Formula & Symmetry & Method & Cell volume per atom [A^3/atom] \\
\hline
Tl₄Cu₃Br₁₀ & I4/mmm & r²SCAN+rVV10 & 27.2 \\
Tl₃U₃PuTe₈ & R3̄m & r²SCAN+rVV10 & 37.2 \\
LaCuIn₂ & I4/mmm & r2SCAN meta-GGA & 23.8 \\
Na₂MnRh₂Se₆ & C2/m & r2SCAN meta-GGA & 22.1 \\